Zr2Pd2AlSb (110) surface in I-42d, 11.0 Å film by r2SCAN => surface energy σ 1.80 J m-2
BaFeRhAs2 (100) surface in I-4m2, 6.0 Å film by SevenNet-0 (machine-learned potential) => surface energy σ 0.86 J m-2
Ca3Al2Si2 (010) surface in Immm, 6.7 Å film by CHGNet 0.3.0 (machine-learned potential) => surface energy σ 0.60 J m-2
GaAl4As2Sb3 (100) surface in I-4m2, 6.3 Å film by PET-OMat-S+D3(BJ) (machine-learned potential) => surface energy σ 0.79 J m-2
La4As2TeS (110) surface in Imma, 12.2 Å film by PET-OMAD-S (machine-learned potential) => surface energy σ 0.48 J m-2
ScPd2In2 (0001) surface in P-3m1, 10.9 Å film by HSE06 (remark: doubtful: it includes the strain energy of another functional's geometry) => surface energy σ 1.06 J m-2
Cs2CuMnCl6 (100) surface in I4/mmm, 3.6 Å film by r2SCAN+rVV10 (remark: doubtful: it includes the strain energy of another functional's geometry) => surface energy σ 0.29 J m-2
ZrRu2Si2 in I4/mmm, (100) surface, 8.1 Å film by vdW-DF-cx (remark: doubtful: it includes the strain energy of another functional's geometry) => surface energy σ 2.76 J m-2
SrAu2Ge2 in P4/nmm, (110) surface, 6.7 Å film by HSE12s (remark: doubtful: it includes the strain energy of another functional's geometry) => surface energy σ 0.84 J m-2
ZrPdAg in I4mm, (110) surface, 12.3 Å film by r2SCAN => surface energy σ 1.49 J m-2
NiAs-type scandium monotelluride (11-20) surface, 10.1 Å film by PBEsol => surface energy σ 0.85 J m-2
Ta3W2Mo (100) surface in P2/m, 11.2 Å film by r2SCAN+SOC (remark: doubtful: it includes the strain energy of another functional's geometry) => surface energy σ 3.48 J m-2
Zr4NbN4 (100) surface in I4/m, 14.1 Å film by BLYP (remark: doubtful: it includes the strain energy of another functional's geometry) => surface energy σ 1.56 J m-2
Pt7Au2 (0001) surface in P-31m, 20.6 Å film by TM (remark: doubtful: it includes the strain energy of another functional's geometry) => surface energy σ 2.00 J m-2
Ti5As2S in Pbam, (010) surface, 15.1 Å film by PET-MAD-S 1.6 (machine-learned potential) => surface energy σ 2.21 J m-2
La2YIn3Te6 (010) surface in C2/m, 13.3 Å film by LDA (remark: doubtful: it includes the strain energy of another functional's geometry) => surface energy σ 0.58 J m-2